| Compound | Case | Theory | Remark | Lower limit of log10 of the uptake rate on O-covered Ru over that on SiO2 (250 °C) | Lower limit of log10 of the uptake rate on O-covered Ru over that on SiO2 (350 °C) | Upper limit of log10 of the uptake rate on O-covered Ru over that on SiO2 (250 °C) | Upper limit of log10 of the uptake rate on O-covered Ru over that on SiO2 (350 °C) |
|---|---|---|---|---|---|---|---|
| Ru(0001), with a quarter layer of O in hcp hollows (2×2) versus amorphous SiO2 with 4.1 OH per nm² | initial uptake of tricarbonyl(trimethylenemethane)ruthenium with no inhibitor, precursor gas at 10 Pa | transition-state theory on optB88-vdW//r2SCAN+rVV10 (no better than guessing on published processes) | r2SCAN+rVV10 missed its lab check on sticking probabilities; first steps on ideal surfaces, not a film's selectivity; one patch of a glass that a learned potential made; the limits are for a further step that takes 1 s or no time; the reference surface relaxed to a lower form; the slab has a lower form; this approach missed its lab check on selectivity; uptake on O-covered Ru may be too high | 4.7 | 4.8 | 6.9 | 8.7 |